- MoWSnSe<sub>3</sub>S<sub>3</sub> (space group Cm, #8): r2SCAN+D3(BJ) formation energy referenced to the Cm phases of SnWMoS<sub>6</sub> and SnWMoSe<sub>6</sub> 5.571 meV atom⁻¹